First-principles data

crystal; space group; theory; result; measured
SrSCl; C2/m; r2SCAN+U; "ρ_calc 3.18 g/cm^3; decomposition energy ΔEd (compound minus competing phases) 100 meV/atom"; -
RbNaO; P4/nmm; rev-vdW-DF2; "ρ_calc 3.82 g/cm^3; decomposition energy ΔEd (compound minus competing phases) -7 meV/atom"; -
CaZn2; P63/mmc; r2SCAN; "ρ_calc 4.87 g/cm^3; decomposition energy ΔEd (compound minus competing phases) 21 meV/atom; cohesive energy 1.97 eV atom⁻¹; DOS(EF) 0.43 per eV per atom"; -
TlNbTeO₆; Ima2; r2SCAN; "ρ_calc 6.32 g/cm^3; decomposition energy ΔEd (compound minus competing phases) -62 meV/atom; cohesive energy 4.89 eV atom⁻¹"; -
ThSiTe; I4/mmm; r2SCAN+rVV10; "ρ_calc 8.08 g/cm^3; decomposition energy ΔEd (compound minus competing phases) 30 meV/atom; cohesive energy 5.58 eV atom⁻¹; DOS(EF) 0.20 per eV per atom"; ThSiTe (tetragonal, P4/nmm): density 7.97 g/cm³ (powder, directly measured)
La₃As₂S; Immm; r2SCAN; "ρ_calc 5.83 g/cm^3; decomposition energy ΔEd (compound minus competing phases) -4 meV/atom; DOS(EF) 0.30 per eV per atom"; -
CuAgZn₂; Fm3̄m; r2SCAN; "ρ_calc 8.94 g/cm^3; decomposition energy ΔEd (compound minus competing phases) 69 meV/atom; cohesive energy 2.45 eV atom⁻¹; DOS(EF) 0.23 per eV per atom"; -
SnGeO₄; I4̄; r2SCAN+rVV10; "ρ_calc 3.91 g/cm^3; decomposition energy ΔEd (compound minus competing phases) 323 meV/atom; cohesive energy 4.76 eV atom⁻¹"; -
orthorhombic silicon diarsenide; -; optB86b-vdW; "ρ_calc 4.28 g/cm^3; decomposition energy ΔEd (compound minus competing phases) -17 meV/atom"; density 4.3 g/cm³
Sc₂InS₄; C2/m; r2SCAN; "ρ_calc 3.43 g/cm^3; decomposition energy ΔEd (compound minus competing phases) 68 meV/atom; cohesive energy 4.89 eV atom⁻¹"; -
Zr₄ZnGa₃; Pmm2; r2SCAN; "ρ_calc 6.91 g/cm^3; decomposition energy ΔEd (compound minus competing phases) 28 meV/atom; cohesive energy 4.69 eV atom⁻¹; DOS(EF) 0.64 per eV per atom"; -
LaC; I4/mmm; r2SCAN; "ρ_calc 6.13 g/cm^3; decomposition energy ΔEd (compound minus competing phases) 533 meV/atom; cohesive energy 5.53 eV atom⁻¹; DOS(EF) 0.67 per eV per atom"; -